Simulation summary

Si dangling bond back-bonded to two C and one O near the SiO<sub>2</sub>/3C-SiC(001) interface, 0.8 Å into the 3C-SiC from interface 1, Fermi level at the VBM of 3C-SiC, against H2 molecules | HSE06 (remark: one site in one model; not checked against measurements) | formation energy from the H-passivated site (charge +1): -0.57 eV | formation energy from the H-passivated site (charge 0): 1.17 eV | formation energy from the H-passivated site (charge -1): 3.84 eV